Simulation summary

We ran MACE-MPA-0 (machine-learned potential) on ordered CuAl0.25Ga0.75Se0.5Te1.5 (P1) and found that its transverse speed of sound in a polycrystal is 1.986 km/s and its elastic Debye temperature is 220.4 K.
When Y2Pt2Pd4B (I4/mmm) is calculated with r2SCAN-L, the density of states within about 0.4 eV of the Fermi level is 0.351 states/eV per atom.
When the (100) surface plane of Fe-Rh compound Fe5Rh (C2/m) (slab thickness = 17.2 Å) is calculated with r2SCAN+rVV10, the net moment is 2.55 μB/atom.
We ran r2SCAN+D3(BJ) on InAl2N3 (indium aluminum nitride) (Cc) and found that its volume is 11.8 Å³/atom.
When the Ti-Co-Ir compound TiCoIr (Imma) is calculated with r2SCAN-L (remark: doubtful: it includes the strain energy of another functional's geometry), the energy of mixing from TiCo2 and TiIr2 in the Fd-3m structure is -80.14 meV/atom.
When a neutral hafnium monovacancy (site 3 of 3) in Hf3TaS7Se (P3m1) (36-atom simulation cell) is calculated with vdW-DF-C09, the density of states within about 0.4 eV of the Fermi level is 0.309 states/eV per atom.
We ran r2SCAN meta-GGA on the (100) surface plane of Ti-Pt compound TiPt5 (Cmmm) (slab thickness = 7.7 Å) and found that its surface energy is 2.30 J/m2.
When Au4Cu4Ge (gold copper germanide) (I4/mmm) is calculated with HSE06 hybrid DFT, the computed band gap is 0.00 eV.
We ran DFT (PBEsol) on nickel at the rhodium position (next to 4 Mg, 6 Rh and 4 Ti) in Mg-Ti-Rh compound MgTi2Rh3 (P4/mmm) (site fraction 1/12) and found that its density of states within about 0.4 eV of the Fermi level is 0.818 states/eV per atom.
When Ca2La2AlGaS8 (Pm) is calculated with DFT (PBEsol), the hole mass (harmonic mean over directions) is 0.551 m_e.
When CaMgW2O8 (calcium magnesium tungsten oxide) (I-4) is calculated with MS2, the energy of formation is -2.53 eV/atom.
When the (100) surface plane of Cd2OSe (Pnma) (slab thickness = 15.0 Å) is calculated with r2SCAN+D4, the electron affinity is 4.72 eV.